Computed values

compound, symmetry, functional, result
CrSbO5, C2/c, r2SCAN+U, "electrons per atom (filled shells, Cr 3d) 3.9; band centre from the valence band top (filled shells, Cr 3d) -4.58 eV; electrons per atom (filled shells, Sb 5s) 0.7; band centre from the valence band top (filled shells, Sb 5s) -9.40 eV; electrons per atom (filled shells, Sb 5p) 1.0; band centre from the valence band top (filled shells, Sb 5p) -6.15 eV"
Ba6MgZn, I4/mmm, r²SCAN, "electrons per atom (filled shells, Ba 5p) 6.0; band centre from the Fermi level (filled shells, Ba 5p) -14.59 eV; electrons per atom (filled shells, Zn 3d) 10; band centre from the Fermi level (filled shells, Zn 3d) -7.10 eV"
NbNi4Au, F-43m, r²SCAN, "electrons per atom (filled shells, Nb 4d) 4.4; band centre from the Fermi level (filled shells, Nb 4d) -3.23 eV; electrons per atom (filled shells, Ni 3d) 8.9; band centre from the Fermi level (filled shells, Ni 3d) -2.19 eV; electrons per atom (filled shells, Au 5d) 9.6; band centre from the Fermi level (filled shells, Au 5d) -5.53 eV"
Cr3Rh4Ga, I4/mmm, r²SCAN, "electrons per atom (filled shells, Cr 3d) 4.9; band centre from the Fermi level (filled shells, Cr 3d) -1.95 eV; electrons per atom (filled shells, Rh 4d) 8.3; band centre from the Fermi level (filled shells, Rh 4d) -2.76 eV; electrons per atom (filled shells, Ga 4s) 1.2; band centre from the Fermi level (filled shells, Ga 4s) -7.14 eV"